DFT results

With r2SCAN, we obtain for a (110) film of SiO₂ (about 12 Å thick) a CBM depth below vacuum of 3.69 eV.

Calculations on SnPbS₂(101̄0) in R3̄m (8.3 Å film) with PBEsol yield a CBM depth below vacuum of 4.17 eV.

With TPSS, we obtain for a sheet of r-BN in R3m (1 layer) a CBM depth below vacuum of 0.98 eV. Experiment gives BN (cubic, F-43m) an electron affinity of -0.3 eV.

With PBE, we obtain for ordered chalcopyrite SnZnP₂(1 1 0) (4.0 Å film) a CBM depth below vacuum of 4.14 eV. When SnZnP2 (chalcopyrite, I-42d) is measured, the electron affinity is 4.25 eV.